Computed values

free-standing Hf0.5Zr0.5O2 slab (parent phase: monoclinic P21/c, orientation: (111), cation layers: 10), Hf and Zr in alternate planes, bare / r²SCAN+rVV10 (remark: not checked against measurements) / diagonal component of the surface stress tensor along the 7.29 Å cell edge (tension positive) 4.65 N/m / surface stress τ transverse to the 7.29 Å unit-cell edge (τ > 0 tensile) 1.92 N/m / unsigned shear surface stress along the cell's 7.29 Å side 1.41 N/m